First-principles data

## monoclinic NiO8RbSn3 (space group Cm)
PBE+U results
maximum local spin moment: 1.470 μB

## Li3AgC2O6 (space group C2/m), at 12 GPa
PBE results
theoretical energy band gap: 2.40 eV

## NiPt6Ga (space group P4/mmm)
PBE results
electronic density of states near the Fermi level (within about 0.4 eV): 1.102 states/eV per atom

## rhombohedral Ag2Al2Co (space group R-3m), spin-unpolarized
WC results
electronic density of states near the Fermi level (within about 0.4 eV): 0.582 states/eV per atom

## Ag2CuAl (space group C2/c)
EAM (force field) results
volume: 15.8 Å³/atom

## PtS4Sn, 2D sheet, both in-plane lattice constants changed by +0.5%
TPSS results
theoretical energy band gap: 1.40 eV

## MoTe2, 2D sheet
LDA results
valence band maximum below the vacuum level: 5.07 eV

## monoclinic CNTa2 (space group C2/m)
r²SCAN results
calculated density: 14.70 g cm⁻³
mean nearest-neighbour distance: 2.195 angstrom
unit-cell edge length a: 10.41 angstrom
unit-cell edge length b: 3.130 angstrom
cell length c: 5.470 angstrom
lattice angle β of the conventional cell: 100.3 °